DFT results

## adsorbate-free Al(111), surface Al atom (bonded to 9 Al, and to O of the adsorbate; level with the adsorbate-free surface's top heavy atom) beside reacted W(CO)6 (split into C6O5W (on Al) and O (on Al)), θ = 0.91 nm⁻²
r2SCAN+rVV10 results
remark: other products may be lower
shortest Al–Al bond length: 2.74 Å
max. Al-Al bond distance: 3.00 Å
substrate–adsorbate bond distance d(Al–O): 1.82 Å